crystal  symmetry  case  theory  remark  result  measured
orthorhombic MgO$_{3}$Zn$_{2}$  Cmc2$_{1}$  -  AMSET without the carriers' screening of phonons (r2SCAN's bands fitted to HSE06's, with spin-orbit coupling)  -  μ$_{h}$ (AMSET, 900 K) 1 cm² V⁻¹ s⁻¹; maximum p-type power factor at 900 K from AMSET 5.3 μW/(cm K²); p-type Seebeck coefficient S (10¹⁹ cm⁻³, 900 K, AMSET) 624 μV/K; maximum p-type thermoelectric figure of merit at 900 K (assumed κ$_{L}$) 0.42; AMSET hole mobility along the second-best axis at 900 K 1 cm² V⁻¹ s⁻¹; inverse hole lifetime due to polar phonons in the impurity-free crystal at 900 K 705.2 per ps  -
tetragonal SSe$_{3}$Zn$_{4}$  I-42m  temperature: 900, bands: hse06, carriers: electrons, doping: 19  phonons at Γ and the response to a field (r2SCAN+rVV10)  -  ε$_{static}$ as supplied to AMSET 9.1; effective polar optical phonon energy 34 meV  -
breyite (calcium metasilicate)  P-1  -  r2SCAN, averaged at 300 K, over all directions  -  average hole effective mass 3.14 m_0  -
Sc3AsTe2  C2/m  wavelength: 555, thickness: 200  DFT-PBEsol  -  lowest principal plasma energy 2.69 eV; plasma frequency anisotropy ω$_{p}$,mid/ω$_{p}$,max along the principal axes 0.96; optical reflectivity at a wavelength of 555 nm 33 %; quasi-static Q$_{LSPR}$ (−ε$_{1}$/ε$_{2}$) at 555 nm 0.00; CIE 1976 lightness (L*) 63.9; a* 2  -
orthorhombic Al$_{3}$Co$_{5}$  Cmmm  -  DFT-r2SCAN  -  modulus of rigidity 115 GPa; E-modulus 287 GPa  -
orthorhombic GaPr$_{2}$(210) slab  Pnma  -  r2SCAN+rVV10  -  E$_{vac}$ − E$_{F}$ 3.28 eV  -
Ag2CdSiTe3S  P1  -  an independent-particle absorption spectrum (r2SCAN, shifted to HSE06's gap)  -  calculated blueshift of the optical absorption onset from the electronic band gap 0.18 eV; birefringence value (Δn) at λ = 589 nm 0.146; index of refraction n for 589 nm light 3.23  -
tetragonal Ga$_{3}$Mg$_{5}$Na$_{2}$  I4/mmm  -  DFT-r2SCAN  -  total magnetic moment per atom 0.00 μ_B/atom  -
hexagonal GaHf$_{3}$N$_{2}$  P6$_{3}$/mmc  -  r2SCAN, from the optical spectrum  -  plasma frequency of the Drude term 3.18 eV  -
tetragonal GeMg$_{2}$P$_{4}$Sn  I-4  -  DFT-HSE06  -  calculated bandgap energy 2.24 eV  -
monoclinic gallium oxide  C2/m  temperature: 300  Boltzmann equation in PET-MAD, on a structure that the potential relaxed and DFT didn't  -  mean lattice thermal conductivity κ$_{L}$ at 300 K (BTE, machine learning potential) 15.96 W/(m·K); lattice thermal conductivity along the most conductive direction at 300 K from the Boltzmann transport equation with a machine-learned potential 20.54 W/(m·K); lowest directional lattice thermal conductivity at 300 K from the Boltzmann transport equation with a machine-learning interatomic potential 10.98 W/(m·K); κ$_{L}$,max/κ$_{L}$,min at 300 K (MLIP, BTE) 1.87; Tr(κ$_{L}$)/3 of the isotope-pure crystal at 300 K from the phonon Boltzmann equation with an ML interatomic potential 16.12 W/(m·K); average phonon linewidth-to-frequency ratio at 300 K from the Boltzmann transport equation with a machine-learned interatomic potential 1.44 %  Ga2O3 (β, C2/m): thermal conductivity 21 W/(m K)
Mg3Te2Se  Cc  -  r2SCAN+rVV10  -  theoretical density 3.67 g/cm^3; decomposition energy ΔE$_{d}$ (compound minus competing phases) 18 meV per atom; cohesive energy E$_{c}$ 3.35 eV/atom  -
monoclinic Gd$_{2}$O$_{15}$W$_{4}$  P2$_{1}$/c  -  r2SCAN+U  without scattering by spins  r2SCAN+U phonon thermal conductivity in the a direction at 300 K from Boltzmann transport theory 1.19 W/(m·K); b-axis lattice thermal conductivity κ$_{l}$ at T = 300 K from Boltzmann transport theory at the r²SCAN+U level 1.06 W/(m·K); c-axis lattice thermal conductivity at 300 K from the Boltzmann transport equation with r2SCAN+U 0.81 W/(m·K); largest eigenvalue of κ$_{lat}$ (r2SCAN+U, phonon BTE, T = 300 K) 1.19 W/(m·K); directionally averaged isotopically pure lattice thermal conductivity κ$_{lat}$ at 300 K from the Boltzmann transport equation with r²SCAN+U 1.01 W/(m·K)  -
chalcopyrite BeGeP$_{2}$  -  -  r2SCAN with the gap of HSE06, with independent particles  -  largest principal refractive index at 1550 nm 3.09  -
Sc3InS6  R3  -  r2SCAN's bands fitted to HSE06's (with spin-orbit coupling)  -  band gap used in the calculation (HSE06 with spin-orbit coupling) 2.38 eV  -
monoclinic CaFeO$_{6}$Te  C2  -  r2SCAN+U  the magnetic order is undecided  total magnetic moment per atom 0.44 μ_B/atom  -